Compound & Space group & System & Functional & Result \\
\hline
Li3Ga4 & R3m & - & r²SCAN & average volume per atom 16.0 A^3/atom \\
hexagonal CaRh₆Sb₄ & P6̄m2, no. 187 & - & r²SCAN & computed band-gap energy 0.00 eV \\
ScCrC2 & P63/mmc & - & GGA-PBE & computed band-gap energy 0.00 eV \\
tetragonal SrIrSi₃ & I4mm, no. 107 & - & GGA-PBEsol & phonon-limited resistivity along the most conductive direction at 300 K 21.23 μΩ-cm; electrical resistivity anisotropy ratio (max/min) 1.30; electron-phonon resistivity at 77 K in the Ziman approximation 3.06 μΩ-cm; phonon-limited temperature coefficient of resistivity α (300 K) 0.39 % per K; electron momentum relaxation time at 300 K (Drude model) 10.3 fs; plasma frequency (PBEsol) 4.34 eV \\
tetragonal Cs₂VOF₅ & I4mm, no. 107 & - & an independent-particle absorption spectrum (r²SCAN, shifted to HSE06's gap) & photon energy at which the absorption coefficient reaches 1 μm⁻¹ 5.88 eV; independent-particle electronic dielectric constant 2.53; Abbe number 38.4; variation of the optical absorption onset with polarisation 0.03 eV; computed energy of the absorption threshold above the fundamental gap 0.93 eV \\
orthorhombic Ba₂ZrTiO₆ & Amm2, no. 38 & - & r²SCAN & ΔHf -3.50 eV atom⁻¹ \\
KLi3P & P-3m1 & - & r²SCAN & ΔHf -0.53 eV atom⁻¹ \\
cubic AcRhH₃ & Pm3̄m, no. 221 & - & r²SCAN & average volume per atom 11.7 A^3/atom \\
rhombohedral GeF₃ & R3̄, no. 148 & - & r²SCAN & modulus of rigidity 16 GPa; Young's modulus of elasticity 39 GPa \\
cubic ZrIn₃ & Pm3̄m, no. 221 & - & r²SCAN & bulk resistivity at room temperature 21.1 μΩ-cm \\
CuPt-type PdAg & - & - & r²SCAN & ΔHf -0.08 eV atom⁻¹ \\
hexagonal NbH₂ & P6₃mc, no. 186 & - & GGA-PBEsol & thermal pressure coefficient at 300 K (PBEsol) 2.60 MPa/K; abs(mean αL) (PBEsol, 300 K) 5.3 ppm/°C \\
monoclinic CsVB₂O₆ & Cc, no. 9 & - & r²SCAN & maximum thickness-mode coupling k_t² for longitudinal bulk acoustic waves 5.7 %; maximum longitudinal piezoelectric strain coefficient 21.4 pC/N; e33,max 0.40 C/m2; maximum e31,f 0.38 C/m2; maximum piezoelectric voltage constant g33 433.0 mV m/N; largest ratio of the squared effective piezoelectric coefficient e31,f to the absolute permittivity 2.7 GPa \\
cubic BaHg & Pm3̄m, no. 221 & - & GGA-PBE & ΔHf -0.55 eV atom⁻¹ \\
La2In2I & P63/mmc & wavelength: 633, thickness: 10 & r²SCAN+rVV10 & chroma 3; integrated solar absorptance A_sol of an optically flat surface 54 %; daylight transmittance at a film thickness of 10 nm 31 %; spectral bandwidth of optical hyperbolicity 0.00 eV; polarised reflectance contrast ΔR at 633 nm 8 points \\
tetragonal ScNbIr₂Bi₂ & I4̄2d, no. 122 & - & r²SCAN+rVV10 & mass density 12.22 g/cm3; decomposition energy (negative if stable) 27 meV per atom; cohesive energy per atom 5.79 eV atom⁻¹ \\